r2SCAN+rVV10 gives an In substitutional on Zn (InZn) in SrZn2 (P6/mmm) (1 in every 24 substituted) a mean density of states in a window of roughly ±0.4 eV centred on EF of 0.657 states/eV per atom.
HISS predicts that Cr23C6 (Fm-3m) has a mean density of states in a window of roughly ±0.4 eV centred on EF of 0.430 states/eV per atom.
rev-vdW-DF2 gives a neutral C vacancy in Zr3C2 (R-3m) (35-atom cell) a mean density of states in a window of roughly ±0.4 eV centred on EF of 0.606 states/eV per atom.
r²SCAN gives SnPt7Al4 (Cm) (intermediate pair) a mean density of states in a window of roughly ±0.4 eV centred on EF of 0.304 states/eV per atom.
r2SCAN+SOC gives a neutral Al-on-Pt antisite (site 1 of 2) in Pt3Cu2Al10 (C2/m) (45-atom cell) a mean density of states in a window of roughly ±0.4 eV centred on EF of 0.320 states/eV per atom.
GGA-PBEsol predicts that a Zn substitutional on Ga (ZnGa) (site 2 of 3) in La2NiGa8 (Cmmm) (1 in every 24 substituted) has a mean density of states in a window of roughly ±0.4 eV centred on EF of 0.413 states/eV per atom.
r²SCAN gives Ni (Fm-3m) a mean density of states in a window of roughly ±0.4 eV centred on EF of 1.196 states/eV per atom, an electron spin polarization in an energy window around EF of -76.30 % and a largest on-site spin moment of 0.799 μ_B. Experiment gives it an ordered moment of 0.6 μB (fcc, for Ni, 0 K, neutron diffraction).
BEEF-vdW predicts that a Ta substitutional on Hf (TaHf) in ordered Hf0.25Zr0.75Bi (Pmmn) (1 in every 4 substituted) has a mean density of states in a window of roughly ±0.4 eV centred on EF of 0.611 states/eV per atom.
HSE predicts that ScHfRuIr (Imm2) has a mean density of states in a window of roughly ±0.4 eV centred on EF of 0.164 states/eV per atom.
r2SCAN+D3(BJ)-ATM gives a sheet of ZrV2Te6 a mean density of states in a window of roughly ±0.4 eV centred on EF of 0.519 states/eV per atom, an electron spin polarization in an energy window around EF of 52.18 % and a largest on-site spin moment of 1.802 μ_B.
r²SCAN gives a Bi substitutional on Hf (BiHf) in Co2HfSi2 (I4/mmm) (1 in every 5 substituted) a mean density of states in a window of roughly ±0.4 eV centred on EF of 0.515 states/eV per atom.
HSE predicts that a Pt substitutional on Ti (PtTi) in alpha-TiAu (1 in every 16 substituted) has a mean density of states in a window of roughly ±0.4 eV centred on EF of 0.424 states/eV per atom.
BEEF-vdW gives a Pb substitutional on In (PbIn) in LaAuZn2In (I-4m2) (1 in every 5 substituted) a mean density of states in a window of roughly ±0.4 eV centred on EF of 0.631 states/eV per atom.
HSE predicts that CaRh3O4 (Pm-3n) has a mean density of states in a window of roughly ±0.4 eV centred on EF of 0.420 states/eV per atom.
BEEF-vdW predicts that Mn2Fe5Ni3 (P2/m) has a mean density of states in a window of roughly ±0.4 eV centred on EF of 1.129 states/eV per atom, an electron spin polarization in an energy window around EF of -28.44 % and a largest on-site spin moment of 2.984 μ_B.
HSE gives Ti substituting for Sc (next to 3 As, 3 Ga and 2 Sc) in Sc10Ga3As3 (P-62m) (10% Ti) (remark: doubtful: the average over energy may be far from the value at the Fermi level itself, and can even change the other way) a mean density of states in a window of roughly ±0.4 eV centred on EF of 0.477 states/eV per atom.
rMS-RPBEl predicts that Sc5Pd2As (Fmmm) has a mean density of states in a window of roughly ±0.4 eV centred on EF of 0.845 states/eV per atom.
DFT-LDA predicts that Hf3Pb (P63/mmc) has a mean density of states in a window of roughly ±0.4 eV centred on EF of 0.859 states/eV per atom.
HSE predicts that Ge3SiC (C2/m) has a mean density of states in a window of roughly ±0.4 eV centred on EF of 0.033 states/eV per atom.
r2SCAN+SOC gives an As substitutional on Ge (AsGe) (next to 2 Ge and 6 Sc) in ScGe2 (Cmcm) (1 in every 36 substituted) (remark: doubtful) a mean density of states in a window of roughly ±0.4 eV centred on EF of 0.353 states/eV per atom.
GGA-PBEsol gives a neutral Mo vacancy (site 5 of 8) in WMo9Ge4Si2 (P1) (32-atom cell) a mean density of states in a window of roughly ±0.4 eV centred on EF of 0.606 states/eV per atom.
r²SCAN gives Ba2ZrTaO6 (Fm-3m) a mean density of states in a window of roughly ±0.4 eV centred on EF of 0.200 states/eV per atom, a VRH shear modulus G of 95.45 GPa, a Hill-averaged Young's modulus of 242.7 GPa, a formation energy referenced to the Pm-3m phases of BaTaO3 and BaZrO3 of -4.431 meV per atom, a Poisson's ratio (Hill) of 0.272 and a speed of sound (longitudinal, polycrystalline) of 6.380 km s⁻¹.
r²SCAN predicts that W substituting for Sn in fluorite-type PtSn2 (Fm-3m) (1 in 16) has a mean density of states in a window of roughly ±0.4 eV centred on EF of 0.410 states/eV per atom.
r²SCAN predicts that As substituting for Se (2-fold site) in Ag2TeSe4 (Pbam) (1 in 16) (remark: doubtful: the cells may differ in a second way, such as a distortion that only some of them made, so their differences needn't come from the stated change) has a mean density of states in a window of roughly ±0.4 eV centred on EF of 0.384 states/eV per atom.
GGA-PBEsol gives Sc6GeTe3S2 (C2) a mean density of states in a window of roughly ±0.4 eV centred on EF of 0.476 states/eV per atom, a VRH shear modulus G of 45.04 GPa, a Hill-averaged Young's modulus of 113.6 GPa, a highest Γ-point phonon frequency of the simulation cell of 325.1 cm⁻¹, a formation energy referenced to the C2/m phases of Sc6GeS5 and Sc6GeTe5 of 43.25 meV per atom and a Poisson's ratio (Hill) of 0.261.
GGA-PBEsol gives a Nb substitutional on vanadium (Nb_V) (site 2 of 2) in V4MoRh5 (P4/mmm) (25% Nb-doped) a mean density of states in a window of roughly ±0.4 eV centred on EF of 0.958 states/eV per atom.
r²SCAN predicts that a Cl substitutional on O (ClO) in cubic BaFeO3 (Pm-3m) (1 in every 24 substituted) has a mean density of states in a window of roughly ±0.4 eV centred on EF of 0.110 states/eV per atom, an electron spin polarization in an energy window around EF of 42.02 %, a net spin magnetisation per cell of 33 μ_B and a largest on-site spin moment of 3.538 μ_B.
r2SCAN+rVV10 gives a neutral Sb-on-Ni antisite defect (SbNi) (site 2 of 3) in Ca2Ni4InSb3 (P-4m2) (30-atom simulation cell) a mean density of states in a window of roughly ±0.4 eV centred on EF of 0.442 states/eV per atom.
HSE predicts that MgAg11Bi4Se16 (I-4m2) has a mean density of states in a window of roughly ±0.4 eV centred on EF of 0.315 states/eV per atom.
r²SCAN gives KV3Sb5 (P6/mmm) a mean density of states in a window of roughly ±0.4 eV centred on EF of 0.565 states/eV per atom.
r2SCAN+D3(BJ) predicts that Y3VPd12 (P4/mmm) has a mean density of states in a window of roughly ±0.4 eV centred on EF of 0.480 states/eV per atom.
HISS predicts that Be substituting for Pt (site 3 of 3) in Pt3Al (P4/mbm) (1 in 24) (remark: doubtful: this method may have relaxed the cell to another structure than the given one) has a mean density of states in a window of roughly ±0.4 eV centred on EF of 0.324 states/eV per atom.